Al2GaN3 (P-3m1), +1.2% equibiaxial strain in (10-10) by DFT-PBEsol => static dielectric constant κ 28.7
PtBi (Pm-3m) by PET-OMat-S (machine-learned potential) => formation energy -0.04 eV per atom